With ωB97X-D3(BJ), we obtain for the protonolysis reaction WBr5(g) + H2O2(g) → W(OOH)Br4(g) + HBr(g) a S(products) − S(reactants) at 298 K and 1 bar of -19.3 J/(mol K) and a zero-point energy correction to the reaction enthalpy of -8.4 kJ/mol.
With ωB97X-D3(BJ), we obtain for the gas-phase reaction EtCpRh(CO)2 + HCOOH → Rh(HCOO)(CO)2 + EtCpH (EtCpH: 1-ethylcyclopentadiene) a S(products) − S(reactants) at 298 K and 1 bar of 4.4 J/(mol K) and a zero-point energy correction to the reaction enthalpy of -1.5 kJ/mol.
With ωB97X-D3(BJ), we obtain for the gas-phase ligand exchange AlF3 + BBr3 → AlBrF2 + BBr2F a S(products) − S(reactants) at 298 K and 1 bar of 19.6 J/(mol K) and a zero-point energy correction to the reaction enthalpy of 1.9 kJ/mol.
With ωB97X-D3(BJ), we obtain for the gas-phase ligand exchange W((CH3)3CN)2(N(CH3)2)2 + Si2H6 → WH((CH3)3CN)2(N(CH3)2) + CH3N(CH3)SiH2SiH3 a S(products) − S(reactants) at 298 K and 1 bar of 27.2 J/(mol K) and a zero-point energy correction to the reaction enthalpy of 3.5 kJ/mol.
With ωB97X-D3(BJ), we obtain for the protonolysis reaction SiH3N(CH3)2(g) + CH3C(O)OH(g) → SiH3OC(CH3)(O)(g) + HN(CH3)2(g) a S(products) − S(reactants) at 298 K and 1 bar of -6.4 J/(mol K) and a zero-point energy correction to the reaction enthalpy of 2.0 kJ/mol.
Calculations on the bimolecular gas-phase exchange SiCl2(CH3)2 + Al(CH3)3 → SiCl(CH3)3 + Al(CH3)2Cl with ωB97X-D3(BJ) yield a S(products) − S(reactants) at 298 K and 1 bar of -0.9 J/(mol K) and a zero-point energy correction to the reaction enthalpy of 4.2 kJ/mol.
Calculations on the gas-phase ligand exchange InCl3 + Si(CH3)3(N(CH3)2) → In(N(CH3)2)Cl2 + SiCl(CH3)3 with ωB97X-D3(BJ) yield a S(products) − S(reactants) at 298 K and 1 bar of 1.4 J/(mol K) and a zero-point energy correction to the reaction enthalpy of -0.7 kJ/mol.
Calculations on the gas-phase protolysis In(CH3O)2(CH3) + CH3OH → In(CH3O)3 + CH4 with ωB97X-D3(BJ) yield a S(products) − S(reactants) at 298 K and 1 bar of -31.1 J/(mol K) and a zero-point energy correction to the reaction enthalpy of -2.9 kJ/mol.
Calculations on the gas-phase protolysis BCl2F + HF → BClF2 + HCl with ωB97X-D3(BJ) yield a S(products) − S(reactants) at 298 K and 1 bar of 1.5 J/(mol K) and a zero-point energy correction to the reaction enthalpy of -2.5 kJ/mol.
Calculations on the protolysis reaction In(CH3)3(g) + CH3C(O)OH(g) → In(CH3C(O)O)(CH3)2(g) + CH4(g) with ωB97X-D3(BJ) yield a S(products) − S(reactants) at 298 K and 1 bar of -43.4 J/(mol K) and a zero-point energy correction to the reaction enthalpy of 0.0 kJ/mol.
Calculations on the gas-phase abstraction Pt(MeCp)(CH3)3 + O → Pt(MeCp)(CH2)(CH3)2 + OH with ωB97X-D3(BJ) yield a S(products) − S(reactants) at 298 K and 1 bar of 27.5 J/(mol K) and a zero-point energy correction to the reaction enthalpy of -14.6 kJ/mol.
With ωB97X-D3(BJ), we obtain for the protonolysis reaction SiH2I2(g) + (CH3)3CNH2(g) → SiHI2NHC(CH3)3(g) + H2(g) a S(products) − S(reactants) at 298 K and 1 bar of -55.0 J/(mol K) and a zero-point energy correction to the reaction enthalpy of -19.1 kJ/mol.
With PBE0-D3(BJ), we obtain for the gas-phase reaction LaCp2Cl → LaCp2 + Cl (remark: not checked against measurements) a reaction entropy at a temperature of 298 K and a pressure of 1 bar of 125 J/(mol K).
Calculations on the protonolysis reaction Ti(CH3)Cl3(g) + HI(g) → Ti(CH3)Cl2I(g) + HCl(g) with ωB97X-D3(BJ) yield a S(products) − S(reactants) at 298 K and 1 bar of 6.4 J/(mol K) and a zero-point energy correction to the reaction enthalpy of 1.9 kJ/mol.
Calculations on the protonolysis reaction RhCl3(g) + HBr(g) → RhBrCl2(g) + HCl(g) with ωB97X-D3(BJ) (remark: a ground state's spin is unsure) yield a S(products) − S(reactants) at 298 K and 1 bar of 6.5 J/(mol K) and a zero-point energy correction to the reaction enthalpy of 0.9 kJ/mol.
Calculations on the bimolecular gas-phase exchange WBr5 + GeH4 → WHBr4 + GeH3Br with ωB97X-D3(BJ) yield a S(products) − S(reactants) at 298 K and 1 bar of 25.3 J/(mol K) and a zero-point energy correction to the reaction enthalpy of 4.3 kJ/mol.